Computed values

ωB97M-V without VV10//ωB97X-D3(BJ) gives gaseous Si(SiCl3) (name: (trichlorosilyl)silicon) a permanent dipole moment of 1.03 D.

r2SCAN+rVV10//rev-vdW-DF2 predicts that *RuF₅ + *AlH₂ → *RuF₄ + *AlH₂F on Al-terminated RuAl(100) (remark: this method puts whole depositions too far uphill) has an energy of reaction with all species adsorbed separately of -2.38 eV.

r2SCAN+rVV10 predicts that a free-standing Hf₀.₅Zr₀.₅O₂ slab (parent phase: non-polar orthorhombic Pbcn, orientation: (100), cation layers: 6) (indexed on a 4.9 × 5.7 × 5.2 Å cell, Hf and Zr in alternate planes, with 1 H2O taken up on each face per 30 Å² cell) (remark: not checked against measurements) has an interlayer relaxation between cation layers 1 and 2 relative to the bulk (numbered from the surface, averaged over both faces) of 0.9 %, an interlayer relaxation between cation layers 2 and 3 relative to the bulk (numbered from the surface, averaged over both faces) of 0.0 % and an interlayer relaxation between cation layers 3 and 4 relative to the bulk (numbered from the surface, averaged over both faces) of 0.1 %.

r2SCAN + spin-orbit coupling predicts that TaPd2 (Immm) (remark: not checked against measurements) has a G/A (ballistic) across (001) of 0.468 ×10¹⁵ S/m², a G/A (ballistic) across (100) of 0.906 ×10¹⁵ S/m², a G/A (ballistic) across (010) of 0.886 ×10¹⁵ S/m², a G/A (ballistic) across (110) of 0.893 ×10¹⁵ S/m², a G/A (ballistic) across (101) of 0.891 ×10¹⁵ S/m² and a G/A (ballistic) across (011) of 0.830 ×10¹⁵ S/m².

r2SCAN with semicore states predicts that a Ga atom (bonded to 5 O at 1.88 to 2.06 Å) in amorphous In-Ga oxide (In:Ga = 1:5) (defect-free, quenched sample 1) (remark: such values missed their lab check; a learned potential made the glass) has a quadrupole interaction constant C_Q of the ⁷¹Ga nucleus of -16.7 MHz.

r2SCAN-D4//ωB97X-D3(BJ) gives dissociative ionization of gas-phase RuF₃(OH) by electron impact to give RuF₂(OH)⁺ + F + 2e⁻ (remark: not checked against measurements; a ground state's spin is unsure) an E_th (thermochemical, 0 K) of 13.37 eV.

LAK on r2SCAN geometries gives an H atom (neighbours Zn at 1.65 Å (which has 3 O), In at 2.08 Å (5 O); nearest O at 2.48 and 2.62 Å) at interstitial H (charge 0; as H on metal; nearest metals Zn at 1.6 Å, In at 2.1 Å, Zn at 3.2 Å, In at 3.5 Å and Ga at 3.6 Å) in amorphous InGaZnO4 of low density (4.75 g/cm³) (remark: a learned potential made the glass; the structure isn't a minimum in HSE06; this form is never the stable one in HSE06) a l = 0 component of the spin population in the atom's PAW augmentation sphere of 0.145 electrons.

LAK with a full core hole on r2SCAN geometries gives an O atom (neighbours Ga at 1.83 Å (which has 4 O), Ga at 1.87 Å (4 O), Ga at 1.92 Å (5 O)) in Ga₂O₃ in the amorphous phase (defect-free, quenched sample 2, 1 eV broadening, energy scale calibrated to ZnO's measured peak) (remark: not checked against measurements; a learned potential made the glass) a cross section at the 1st of 3 maxima in the O K-edge NEXAFS spectrum of 0.98 Mb, an O K-edge XANES peak height (absolute cross section, 2nd of 3 peaks) of 0.73 Mb and an O K-edge XANES intensity at the top of peak 3 of 3 (as a cross section) of 0.74 Mb.

harmonic transition-state theory on rev-vdW-DF2 predicts that the bond-breaking step that turns adsorbed CH₃Cl into adsorbed CH₃ plus chlorine adatom on Al/Ni-terminated NiAl(110) (remark: this method missed its lab check on barriers) has a log10 of the forward rate constant in s⁻¹ at 200 °C of 5.3, a log10 of the forward rate constant in s⁻¹ at 300 °C of 6.7, a log10 of the forward rate constant in s⁻¹ at 400 °C of 7.8, a log10 k_b (s⁻¹ per site, unit coverages) at 300 °C of 0.6 and a log10 of the reactive sticking coefficient at 300 °C of -5.2.

ωB97M-V//ωB97X-D3(BJ) predicts that the gas-phase ion-pair formation e⁻ + GeF2Br2 → GeFBr2⁺ + F⁻ + e⁻ (remark: not checked against measurements) has an E_th (thermochemical, 0 K) of 10.25 eV.

ωB97X-D3(BJ) gives gaseous SiMe(OH)2 (name: dihydroxo(methyl)silicon) a Hirshfeld charge of the silicon atom of 0.36 e, a Hirshfeld charge of the methyl ligand of -0.07 e, a minimum Hirshfeld fragment charge q(OH) of one hydroxo ligand of -0.15 e, a highest sum of O and H Hirshfeld charges within one hydroxo ligand of -0.14 e, a Hirshfeld N_α − N_β for the Si atom of 0.70 and a sum of Hirshfeld atomic spin populations over the methyl ligand of 0.12.

PBE0-D3(BJ)//ωB97X-D3(BJ) gives the gas-phase dissociative ionization e⁻ + AlH(NH3) → Al(NH3) + H⁺ + 2 e⁻ (remark: not checked against measurements; a structure keeps a stray imaginary mode) an E_th (thermochemical, 0 K) of 16.53 eV.

rev-vdW-DF2 predicts that gaseous GaC5H15N2 in the saturated vapor over solid Ga2(NMe2)4(Me)2 (molecular crystal, space group P21/c, 4 formula units per primitive cell, an ordered model of a disordered crystal) (remark: this method missed its lab check on differences between like compounds; melting and decomposition are ignored; this method overstates metal-organics' vapor pressures, on average over tenfold; this functional's sublimation energies depend on the pseudopotentials) has a mole fraction in the saturated vapor at a total pressure of 1 Torr of 6.7e-05.

r2SCAN gives an extra Sn atom in amorphous AlN (charge 0, mean over cells' lowest sites) (remark: this method missed its lab check; a learned potential made the glass) a separation of the tin atom from its closest neighbor of 2.18 Å.

r2SCAN predicts that the Rh(111)/PtSi(010) interface (fcc/MnP structure) (listed from the bottom up, matched at 16:3 surface cells, strained by up to 2.2%, each crystal's close-packed rows turned from the last one's by 8°) (remark: an idealized interface) has a Rh–PtSi interlayer spacing (Rh bottom, PtSi top) of 2.10 Å, a d_min(Rh–Si) across the lower Rh/upper PtSi interface of 2.28 Å and a d_min(Rh–Pt) across the lower Rh/upper PtSi interface of 2.62 Å.

HSE06-D3(BJ)//r2SCAN+rVV10 predicts that the reaction Al* + 3 F* + CH3SH(g) → Al vacancy + AlF2(SCH3)(g) + HF(g) at a top Al atom (originally bonded to 5 F) on (011̄2) surface of α-AlF₃ at its pentacoordinate site (1.92 nm² cell) (remark: r2SCAN+rVV10 missed its lab check on which materials etch) has an overall reaction energy per atom removed of 5.86 eV.

r2SCAN-D4//ωB97X-D3(BJ) predicts that e + Rh(PF₃)₂ → PF₃ + Rh(PF₃)+ + 2e (dissociative ionization, gas phase) (remark: not checked against measurements) has an E_th (thermochemical, 0 K) of 9.58 eV.

r2SCAN+rVV10 gives an isolated slab with 2 metal-atom layers built from bulk ferroelectric Pca21 ZrO₂ in the (111) orientation (polar axis c, bare) (remark: not checked against measurements; the k-mesh can miss a band edge) an IE (positive polar face) of 6.92 eV, an ionization energy of the negative polar surface of 7.27 eV, an electron affinity (EA) on the face with positive polarisation charge of 2.76 eV, an E_vac − E_CBM at the negative polar face of 3.11 eV and a calculated E_gap (counting any surface states) of 4.16 eV.

PBEsol gives anti-site disordering in TiAl (No. 123) (long-range order parameter 0.00, where 1 is ordered and 0 random) a root mean square deviation (RMSD) of atomic positions from the lattice sites of 0.09 Å and a largest principal strain against the perfect crystal at equal volume (in any cell, uncertain by up to 2 points) of 2.9 %.

HSE06 + transition-state theory with a kT/h prefactor predicts that a near-interface Si dangling bond with three O back-bonds at SiO₂/Si-strained Si₀.₇₅Ge₀.₂₅(001) (3.6 Å into the amorphous SiO2 from interface 2, total charge 0, reaction: Si-H → bare Si + H on a nearby anion) (remark: one path at one site in one model; this method missed its lab check) has a log10 of the zero-point-energy-corrected forward reaction frequency in Hz (s⁻¹) at 125 °C of -33.5, a log10 of the zero-point-energy-corrected forward reaction frequency in Hz (s⁻¹) at 400 °C of -14.3, a log10 of the backward rate constant in s⁻¹, including ZPE correction, at 125 °C of -1.6 and a log10 of the backward rate constant in s⁻¹, including ZPE correction, at 400 °C of 4.6.

r2SCAN+rVV10 gives a surface Si atom (bonded to 4 Ni and Si, and to C of the adsorbate; 0.1 Å above the adsorbate-free surface's top heavy atom) beside reacted EtCOOH (split into C3H5O (on Ni and Si) and OH (on Si)) on clean (010) face of orthorhombic NiSi (Pnma, shortest axis b) (coverage 0.89 per nm²) (remark: the thin slab distorts; the surface is metastable, as it has a lower form; other products may be lower) a min. Si-Ni bond distance of 2.24 Å, a longest Si-Ni bond distance of 2.50 Å, a Si-Si bond distance of 2.58 Å and a Si–C bond length to the adsorbate of 1.86 Å.

RPBE//r2SCAN+rVV10 gives the reaction H(g) + CH3* → CH2* + H2(g) (abstraction by a radical) at a surface C atom at a step's edge on otherwise H-covered 4H-SiC(0001) with bilayer steps (a neighbouring C bears H, 2.62 nm² cell) (remark: not checked against measurements) a precursor-state adsorption energy before reaction (negative = bound) of 0.08 eV, an overall reaction energy, from separated reactants to separated products of -0.53 eV, an E_rxn with the gaseous product still adsorbed, relative to the separated reactants of -0.52 eV and a desorption energy E_des (gaseous product) of -0.01 eV.

LAK + Landauer transport gives the hcp Ru(0001) / 7 atomic planes of Ta-terminated rock-salt TaN(111) / 3 atomic planes of hcp Ru(0001) / fcc Cu(111) junction (listed from the bottom up, matched at 12:9:12:13 surface cells, strained by up to 1.4%, each crystal's close-packed rows turned from the last one's by 30° then 30° then 16°) (remark: the same calculation in r2SCAN missed its lab check on sharp joins of pure metals; an idealized interface; a lower structure may exist) a resistance–area product (RA) of 2.16 fΩ m², an average probability that an electron coming from the lower Ru is reflected of 80.1 %, an electron reflection coefficient R (mean), top Cu side incidence of 68.9 % and a Landauer conductance per unit area of 0.3456 ×10¹⁵ S/m².

r2SCAN+rVV10 predicts that Al-doped polar orthorhombic ZrO₂ (Pca2₁) with Al on 6.25% of cation sites and charge-compensating vacancies on 1.56% of O sites ((111) film at +1% biaxial strain, one quasi-random Zr30Al2O63 cell, uniform polarization reversal with oxygen crossing the cation planes, through Pbcm) (remark: this method missed its lab check; real films switch at far lower fields) has an intrinsic E_c from the steepest slope of the path (forward) of 16.2 MV/cm and an intrinsic switching field from the maximum slope of the energy path, backward of 13.5 MV/cm.

transition-state theory on optB88-vdW//r2SCAN+rVV10 predicts that the reaction [C3H4F3S]* + MoO2Cl2 → Cl* + [C3H4F3S]MoO2Cl at a full inhibitor layer of CF3C2H4SH (bound by CF3C2H4SH + NH2* → C3H4SF3* + NH3; 3.4 per nm²) on a-Si₃N₄ with 4.3 NH₂/nm² and 4.3 NH/nm² (1.16 nm² cell, gas at 10 Pa) (remark: not checked against measurements; its edge-sharing tetrahedra may be unusually reactive; one patch of a glass that a learned potential made; the slab has a lower form; with estimated vibrations) has an E_a for desorption of the gaseous product (Arrhenius, 400 °C) of 1.10 eV and a log10[k_des(product) (s⁻¹)] at 400 °C of 10.9.

harmonic transition-state theory on r2SCAN+rVV10//rev-vdW-DF2 gives the reaction Ru(CH2CHCHCH2)(PhEt)* + O* → Ru(cyclo[C(CH2CH2)CHCHCHCHCH])(CH2CHCHCH2)* + OH* on Ru(10-15) (PhEt: ethylbenzene) (remark: the same calculation in rev-vdW-DF2 missed its lab check on barriers; only an estimate, as no saddle converged; further bonds break past the saddle) a log10 of the forward rate coefficient in s⁻¹ per surface site at 200 °C, for unit coverages of the reactants of -5.2, a log10 of the forward rate coefficient in s⁻¹ per surface site at 300 °C, for unit coverages of the reactants of -2.2 and a log10 of the forward rate coefficient in s⁻¹ per surface site at 400 °C, for unit coverages of the reactants of 0.0.

r2SCAN with a full core hole gives an O atom (of a hydroxyl; neighbours Zn at 2.10 Å (which has 4 O), In at 2.28 Å (5 O), In at 2.36 Å (6 O); H at 0.998 Å; 1.0 Å from the defect) at interstitial H (charge +1; as a hydroxyl; nearest metals Zn at 2.5 Å, In at 2.6 Å, In at 2.7 Å, In at 3.1 Å and Ga at 3.2 Å) in amorphous In-Ga-Zn oxide (In:Ga:Zn = 5:1:6) (remark: such values missed their lab check; a learned potential made the glass) an O K-edge NEXAFS onset shift referenced to the same atom without the defect of 1.78 eV and an O K-edge XAS centroid shift vs. the same atom in the defect-free structure of 0.71 eV.

HSE06+rVV10 on r2SCAN+rVV10 geometries gives one aluminum atom on an unsupported 1T-ZrS₂ monolayer with two sulfur vacancies, one on each side, at the closest possible distance (remark: the same calculation in r2SCAN+rVV10 missed its lab check; the empty opening is metastable) an E_sheet + E_free atom − E_sheet+atom at the most stable site of 2.87 eV, a saddle-point energy for passing through, measured from the free-atom limit of -2.31 eV, an energy of the lowest-energy site referenced to the adatom on the pristine sheet of -0.64 eV and a ΔE_TS for passing through the sheet (ref. adatom on pristine sheet) of -0.08 eV.

HSE06 predicts that substitutional Ge on the N site in wurtzite GaN (in its lowest form at each charge) (remark: not checked against measurements) has an ε(0/−) − E_v of 1.90 eV, a dε(0/-1)/dP, referenced to the VBM of 8 meV/GPa and a pressure coefficient of E_C − ε(0/-1) of 31 meV/GPa.

LDA gives ZB Al₀.₆₇Sc₀.₃₃N with O at 6.25% of the anion sites and charge-balancing vacancies at 2.08% of the cation sites (stress-free, one quasi-random Al31Sc16N45O3 cell) (remark: not checked against measurements) an energy relative to the wurtzite phase of 117.3 meV per formula unit.

transition-state theory on HSE06-D3(BJ)//r2SCAN+rVV10 gives tricarbonyl(1,3-cyclohexadiene)ruthenium adsorbed on a full inhibitor layer of (dimethylamino)trimethylsilane (bound by SiMe3(NMe2) + H* → SiC3H9* + C2H7N; 2.8 per nm²), less one molecule per cell, on a-SiO₂ with a surface OH coverage of 4.1 per nm² (1.45 nm² cell) (remark: not checked against measurements; one patch of a glass that a learned potential made; the slab has a lower form; with estimated vibrations) a k_B T² d ln k_des/dT for molecular desorption at 250 °C of 0.62 eV, a log10[k_des,mol (s⁻¹)] at 150 °C of 10.7, a log10[k_des,mol (s⁻¹)] at 250 °C of 12.1 and a log10[k_des,mol (s⁻¹)] at 350 °C of 13.0.

RPBE on r2SCAN+rVV10 geometries gives lone Ti atom on a free-standing 1H-MoS₂ sheet, one layer thick, with Nb substituting for one Mo (remark: the same calculation in r2SCAN+rVV10 missed its lab check) an E_sheet + E_free atom − E_sheet+atom at the most stable site of 3.64 eV, a saddle-point energy for passing through, measured from the free-atom limit of -0.24 eV, an energy of the lowest-energy site referenced to the adatom on the pristine sheet of -1.56 eV and a ΔE_TS for passing through the sheet (ref. adatom on pristine sheet) of 1.84 eV.